Computed values

At the rev-vdW-DF2 level, an interstitial N atom beneath the Ru(10-10) surface (least strongly bound atom of the N adlayer (10.1 nm⁻², 7 per cell), lowest-energy site at a depth of up to 2.15 Å, other adatoms remaining on the surface) (remark: metastable, as a structure with another adatom moved lies lower) shows a perpendicular height of nitrogen measured from the outermost atoms of the clean surface of -0.85 Å, a distance from the nitrogen atom to its nearest ruthenium neighbor of 1.91 Å, a d(N–N) to the nearest other atom of the adlayer of 3.20 Å and a q_Bader(N) of -0.95 e.

At the harmonic transition-state theory on RPBE//rev-vdW-DF2 level, the splitting of surface-bound H₂O into adsorbed OH and one hydrogen adatom on the silicon-terminated (112) face of tetragonal WSi₂ precovered with 14.5 oxygen atoms per square nanometer (1.24 nm² of surface per periodic cell) (remark: the surface itself rearranges; the layer rearranges into a lower form than its reference; the layer rearranges into a higher form than its reference, and a lower one may exist; the layer has a lower arrangement that the search missed; may include a further rebuilding of the surface; only an estimate, as no saddle converged) shows a log10 of the reverse rate constant in s⁻¹ at 300 °C, per site at unit coverages of -9.0.

According to r²SCAN+rVV10, CF₂ adsorbate on an InP(100)-(2×2) slab ending in P dimers that each hold one H atom (coverage 0.72 per nm², reacted: its C on 2 P, inserted into a surface bond, and in the surface 1 P-P bond opened) (remark: not checked against measurements; other products may be lower) has a reactive adsorption energy from the gas (negative if exothermic) of -2.28 eV.

According to r²SCAN+rVV10 on rescaled r²SCAN geometries, the bound O–vacancy pair, with the vacancy on the W site, in tungsten mononitride (WN) (Pm-3m) (O coordinated to 3 W, host N in off-lattice positions) (remark: not checked against measurements; the lowest interstitial has a host atom off its site, which may take a high barrier to reach; in the undisturbed crystal it would dissolve less, bind to vacancies much more strongly and perhaps move faster) has a vacancy trapping energy of interstitial oxygen neglecting zero-point energy (positive when trapping is favorable) of 2.37 eV and an O–vacancy binding energy (relative to interstitial O, positive for attraction, with r2SCAN ZPE correction) of 2.36 eV.

According to r²SCAN, an extra Ni atom in amorphous Hf2Si2O5N2 (mean over cells' lowest sites) (remark: not checked against measurements; a learned potential made the glass; charge or spin leaves the guest in some cells; inside a band) has a (3+/2+) defect level above the top of the valence band of -0.17 eV.

According to HSE06 on r²SCAN geometries, an O atom (bonded to 2 In, 1 Ga and 1 Zn; 3.13 Å from the defect) at an O vacancy holding one H (charge -1; as H on metal; the missing O was bonded to 1 In, 1 Ga and 1 Zn; nearest metals Ga at 1.8 Å, Zn at 2.5 Å, In at 2.6 Å, Zn at 3.0 Å and In at 3.5 Å) in amorphous 4:2:3 indium-gallium-zinc oxide (remark: such values missed their lab check; a learned potential made the glass; it may ionize in a larger cell; metals trap two of the electrons, and in HSE06 such forms are almost never as stable as charge +1) has a C_Q(¹⁷O) of -2.71 MHz.

At the G0W0@ωB97X-D3(BJ)//ωB97X-D3(BJ) level, gaseous InH(OMe) (name: hydrido(methoxo)indium) (remark: not checked against measurements) shows a binding energy of occupied level 1 counted down from the HOMO, degenerate levels counted once of 8.0 eV, a binding energy of occupied level 2 counted down from the HOMO, degenerate levels counted once of 9.9 eV, a binding energy of occupied level 3 counted down from the HOMO, degenerate levels counted once of 10.6 eV, a binding energy of occupied level 4 counted down from the HOMO, degenerate levels counted once of 11.9 eV, a binding energy of occupied level 5 counted down from the HOMO, degenerate levels counted once of 12.7 eV and a binding energy of occupied level 6 counted down from the HOMO, degenerate levels counted once of 14.5 eV.

According to r²SCAN+rVV10//rev-vdW-DF2, the reaction CH3CHCH3* → CH3CCH3* + H* on Mo/Si-terminated tetragonal MoSi2(110) (remark: the same calculation in rev-vdW-DF2 missed its lab check) has an intrinsic activation energy of the surface step, from the adsorbed reactant of 0.81 eV.

According to GGA-PBEsol, the band of the bend of OH bonded to Si (mixed with the Si-O stretch of OH bonded to Si; motion of the slab's own bonds; 2 modes per cell) at the reacting site before the step O-H* + SiMe3(OMe) → O-SiMe2(OMe)* + CH4 on α-cristobalite SiO₂(101) slab bearing 4.9 single silanols (≡Si-OH) per square nanometer of surface (cell covering 1.6 square nanometres) (remark: not checked against measurements) has a per-cell infrared absorption intensity for light polarized normal to the surface of 17 km/mol.

At the r²SCAN level, Re impurity in tungsten hemicarbide (W₂C) (P-31m) (chemical potentials bounded by the elemental phases or spontaneous vacancy formation, competing compounds not considered) (remark: not checked against measurements) shows a W-rich equilibrium activation enthalpy of interstitial diffusion, with its most stable site as the zero of energy of 6.25 eV and a C-rich equilibrium activation enthalpy of interstitial diffusion, with its most stable site as the zero of energy of 6.29 eV.

At the PBE0-D3(BJ) on r²SCAN+rVV10 geometries level, one N2 molecule in amorphous Si₂₈B₆P₄O₇₅ (BPSG, 3 B : 2 P : 14 Si) (at one cell's bottleneck, in a ring of 5 Si, 3 B, 2 P and 10 O atoms, centred 1.99 Å from the nearest atom of the undisturbed glass, closest contact N to B 2.56 Å) (remark: not checked against measurements; the glass is a bond-switching model) shows a bottleneck energy of the easiest permeation path through the glass, relative to the permeant in vacuum of 0.97 eV and a percolation barrier for diffusion through the glass, measured from the deepest site of 1.18 eV.

According to optB88-vdW on rev-vdW-DF2 geometries, an ordered monolayer of the carboxylic acid C8H8O2 (R-COOH → RCOO* + ½ H2, R = benzyl) on pristine (110) facet of Mo (areal density 4.77 nm⁻², 2-molecule supercell) (remark: not checked against measurements; a carboxylate has bent over, and binds through its carbon too) has a per-molecule reaction energy ΔEr (from the uncoated surface and gaseous reactant, ΔEr < 0 favorable) of -2.85 eV.

According to PBEsol on HSE06 geometries, O_As-N_As in zinc-blende gallium monoarsenide (F-43m) (charge 0, spin 1/2, about Cs symmetry, nucleus: Ga with 1 N at 2.03 Å and 3 As at 2.48 to 2.50 Å, 3.38 Å from the atom with the most spin) (remark: this charge is never the stable one; the isotropic part lacks core polarization) has an isotropic hf interaction constant a of ⁶⁹Ga of 89.1 MHz and a Ga-69 dipolar hyperfine constant A_dip (A∥ = A_iso + 2A_dip) of 3.95 MHz.

According to HSE06, the point defect In_Hf in o-hafnium dioxide (Pca2₁) (charge +1, spin 1, about C1 symmetry, nucleus: O with 3 Hf at 2.04 to 2.25 Å, 2.42 Å from the atom with the most spin) (remark: a lower, rearranged state exists; the electron may be partly the host's own) has a p contribution to the site's PAW-sphere spin magnetisation of 0.180 electrons.

According to rev-vdW-DF2//r²SCAN+rVV10, the etch step (*Si)2(*SiH)Si• + PF5(g) → (*Si)2(*SiH)SiF + PF4(g) (the dangling bond taking F from PF5) on Si(100)-(2×1), with one H on each dimer atom (1.18 nm² cell) (remark: r2SCAN+rVV10 missed its lab check on barriers; other bonds change too; semilocal DFT tends to lower or remove radicals' barriers) has an activation barrier relative to the adsorbed reactants of 0.26 eV, a ΔETS vs. isolated reactants of -0.20 eV, a reverse barrier height measured from the adsorbed product state of 0.59 eV and an overall energy barrier (largest increase from any state to a subsequent one, including desorption) of 0.41 eV.

According to ωB97X-D3(BJ), the product complex of the gas-phase protolysis Nb((CH3)3CN)(N(CH3)2)3 + N2H4 → Nb((CH3)3CN)(N(CH3)2)2(NH2NH) + HN(CH3)2 (S = 0) has a Nb-N bond length (bond that breaks during the reaction) of 2.47 Å, a Nb–N Mayer BO (bond cleaved in the reaction) of 0.25, a H-N bond length (bond that breaks during the reaction) of 2.74 Å, a H–N Mayer BO (bond cleaved in the reaction) of 0.00, a distance between the Nb and N atoms that become bonded in the reaction of 2.08 Å and a Mayer bond order of the new Nb–N bond made by the reaction of 1.10.

According to HSE06 on r²SCAN geometries, an O atom (bonded to 3 In and 1 Ga at 1.83 to 2.65 Å) in amorphous 5:1:6 indium-gallium-zinc oxide (pristine structure from quench run 5) (remark: such values missed their lab check; a learned potential made the glass) has a C_Q(¹⁷O) of 3.70 MHz.

According to HSE06 on r²SCAN geometries, an O atom (bonded to 2 Ga and 1 Zn; 3.63 Å from the defect) at interstitial H (charge -1; as a hydroxyl; nearest metals In at 2.3 Å, Zn at 2.3 Å, Zn at 2.6 Å, In at 2.7 Å and In at 2.8 Å) in amorphous 3:1:1 indium-gallium-zinc oxide (remark: such values missed their lab check; a learned potential made the glass; it may ionize in a larger cell; metals trap two of the electrons, and in HSE06 such forms are almost never as stable as charge +1) has a C_Q(¹⁷O) of 4.23 MHz.

At the r²SCAN level, titanium diffusion via vacancies in titanium disilicide (TiSi₂) (Cmcm) (self-diffusion, cell setting with a < c < b) shows a defect-induced volume change upon relaxation, lowest-energy state of -5.1 Å^3 and a V_rel (saddle point) of 11.5 Å^3.

At the r²SCAN level, a Ga atom (bonded to 4 O; 3.89 Å from the defect) at an O vacancy holding one H (charge -1; as H on metal; the missing O was bonded to 3 In and 1 Zn; nearest metals In at 2.1 Å, In at 2.1 Å, In at 2.4 Å, Zn at 2.4 Å and Zn at 3.0 Å) in InGaZnO₄ with an amorphous structure (remark: such values missed their lab check; a learned potential made the glass; it may ionize in a larger cell; metals trap two of the electrons, and in HSE06 such forms are almost never as stable as charge +1) shows a C_Q (e²qQ/h) of ⁷¹Ga of 10.4 MHz and an EFG tensor asymmetry of 0.58.

At the LAK on r²SCAN geometries level, an O atom (bonded to 4 In; 3.89 Å from the defect) at an O vacancy holding one H (charge -1; as H on metal; the missing O was bonded to 2 In and 1 Ga; nearest metals In at 1.9 Å, In at 2.0 Å, Ga at 2.8 Å, In at 3.4 Å and In at 3.4 Å) in amorphous In-Ga oxide (In:Ga = 2:1) (remark: such values missed their lab check; a learned potential made the glass; it may ionize in a larger cell; metals trap two of the electrons, and in HSE06 such forms are almost never as stable as charge +1; includes a lasting rearrangement of the glass) shows a C_Q(¹⁷O) of -1.90 MHz.

According to binary-encounter-Bethe (BEB) theory on G0W0 levels//ωB97X-D3(BJ), gaseous Si(vinyl) (name: vinylsilicon) (remark: not checked against measurements) has an electron-impact TICS at 8 eV of 0.201 Å², an electron-impact TICS at 10 eV of 0.654 Å², an electron-impact TICS at 12 eV of 1.52 Å², an electron-impact TICS at 15 eV of 2.86 Å², an electron-impact TICS at 20 eV of 5.03 Å² and an electron-impact TICS at 30 eV of 7.77 Å².

At the RPBE level, a N monomer on Au(111) (remark: the same calculation in r2SCAN+rVV10 missed its lab check on barriers) shows an Ea for hopping along the fast-diffusion direction of 0.599 eV.

At the binary-encounter-Bethe (BEB) theory on G0W0 levels//ωB97X-D3(BJ) level, gaseous AlMe2(hmds) (name: (bis(trimethylsilyl)amido)dimethylaluminium) (remark: not checked against measurements) shows a Maxwellian electron-impact ionization rate coefficient at Te = 2 eV of 9e-16 m³/s, a Maxwellian electron-impact ionization rate coefficient at Te = 3 eV of 7.6e-15 m³/s, a Maxwellian electron-impact ionization rate coefficient at Te = 5 eV of 5.2e-14 m³/s and a Maxwellian electron-impact ionization rate coefficient at Te = 10 eV of 2.7e-13 m³/s.

At the RPBE at r²SCAN's lattice level, N_O-Li_Ga in β-gallia (C2/m) (charge +3, at a 4-fold site of Ga and a 3-fold site of O, C1 symmetry, local vibrational mode: the 2nd highest of 3, mainly a stretch of O-N) (remark: its lab check passed, but had no case like this) shows a harmonic frequency ω of 1217 cm⁻¹.

At the LC-ωPBE-D3(BJ)/SMD//B3LYP-D4 level, the Si–N bond-breaking reaction between HF₂⁻ and a cluster mimicking silicon nitride (SiF₃-NHSiF₃) under aqueous conditions (3 additional explicit waters, etchant concentration 1 mol/L, associative mechanism, alternative to the lowest-energy path located) (remark: this method missed its lab check; ωB97M-V's Si-N barriers are far below those from measured etch rates) shows a ΔG‡ at 25 °C (maximum rise in G from the reactants or any prior minimum) of 37.7 kJ/mol.

At the RPBE at r²SCAN's lattice level, V_Mg-B_Mg in rock-salt magnesium monoxide (charge -1, Cs symmetry, local vibrational mode: the highest of 4) (remark: its lab check passed, but had no case like this) shows a harmonic frequency ω of 1234 cm⁻¹.

At the r²SCAN+rVV10 level, one NH3 molecule in a-SiOₓ (x = 1.5, Si₄₄O₆₆ model) (most stable location in one simulation box, center-to-nearest-atom distance in undisturbed glass: 2.45 Å, shortest contact: N···Si 2.10 Å) (remark: not checked against measurements; the glass is a bond-switching model) shows an energy of solution from the gas phase (negative if energetically favourable) of -0.69 eV and a zero-point vibrational energy (ZPVE) correction to the solution energy of 0.13 eV.

At the r²SCAN level, Hᵢ-Hᵢ in rhombohedral perovskite lanthanum aluminum oxide (charge 0, Ci symmetry, atom: one of the defect's two H, with 1 H and 2 La as neighbours) shows a highest single-atom vibrational wavenumber with all other atoms frozen of 2847 cm⁻¹, an Einstein wavenumber along the intermediate principal axis (all other atoms fixed) of 1591 cm⁻¹ and a single-atom vibrational frequency in the softest direction with all other atoms frozen of 836 cm⁻¹.

According to LAK on r²SCAN geometries, an H atom (neighbours Ga at 1.55 Å (which has 3 O); nearest O at 2.54 and 2.73 Å) at an O vacancy holding one H (charge 0; as H on metal; the missing O was bonded to 2 Ga and 1 Zn; nearest metals Ga at 1.8 Å, Ga at 1.8 Å, Ga at 3.5 Å, Zn at 3.6 Å and Zn at 3.6 Å) in amorphous Ga-Zn oxide (Ga:Zn = 1:1) (remark: not checked against measurements; a learned potential made the glass; this form is never the stable one in HSE06) has an A_iso(¹H) of 137 MHz, a smallest-magnitude principal value of the ¹H hyperfine tensor of 131 MHz, an A_mid(¹H) (hyperfine principal value of intermediate magnitude) of 133 MHz and an A_max(¹H) (hyperfine principal value of largest magnitude) of 148 MHz.

At the PBEsol on HSE06 geometries level, V_O-V_O in zircon (ZrSiO₄) (charge -1, spin 1/2, about C2 symmetry, nucleus: O with 1 Si at 1.62 Å and 2 Zr at 2.12 to 2.32 Å, 2.32 Å from the atom with the most spin, mean of 2 alike) (remark: this charge is never the stable one) shows an isotropic part of the ¹⁷O hyperfine tensor of -2.91 MHz, a ¹⁷O dipolar hyperfine coupling T (A∥ = a_iso + 2T) of -1.22 MHz, a ¹⁷O nuclear quadrupole coupling e²Qq/h of -2.46 MHz and a site spin magnetisation (Voronoi-cell integration) of 0.016 electrons.

According to RPBE on r²SCAN+rVV10 geometries, a shorted capacitor of tetragonal (P4mm) KNbO3 (001) between Rh(001) electrodes (16 cation planes thick, ending in NbO2 below and KO above, fcc Rh strained to fit the film, abrupt single-domain model, polarized toward the top interface) (remark: the same calculation in HSE06 missed its lab check; sensitive to the k-mesh; a band edge is near the Fermi level in r2SCAN+rVV10, so carriers may spill into the film) has an n-type SBH (polarization away from the interface) of 0.09 eV, an n-type SBH (polarization into the interface) of -0.06 eV, a hole Schottky barrier height with polarization pointing away from the interface of 1.55 eV and a hole SBH at the interface on the head side of the polarization vector of 1.70 eV.